α-cristobalite SiO2(101) slab with single (Q3) silanols at a coverage of 4.9 nm⁻², C atom (in C3H9O3Si; bonded to 3 H and Si; one of 2 alike) of the adsorbed product of the step O-SiMe3* + O3 → O-SiMe2(CH2-OOOH)* (earlier: SiMe3(NMe2) binds at O-H and loses NMe2 as HNMe2), coverage 0.61 per nm² | HSE06 ΔSCF on r2SCAN+rVV10 geometries (remark: not checked against measurements; the product may have lower forms) | C 1s core-level shift relative to C bonded to 3 H and one Si in gas-phase SiMe3(NMe2): 0.00 eV